Simulation summary

Calculations on NiAs-type beryllium sulfide with r2SCAN+rVV10 yield an energy relative to wurtzite of 544.9 meV atom⁻¹. With PET-OMat-S (machine-learned potential), we obtain for gallium nitride (P42/mnm) an energy relative to wurtzite of 48.88 meV atom⁻¹.